Computed values

| Crystal | Case | Theory | Remark | Stable charge across the gap of amorphous InGa3Zn2O8 [e] |
|---|---|---|---|---|
| a regular O atom (as a self-trapping site) near the interface of amorphous Al2O3 on amorphous InGa3Zn2O8 | 3.8 Å into the amorphous Al2O3 from interface 2, at a site bonded to 2 Al | TASK | one site in one model; shallow levels aren't counted | 0.00 |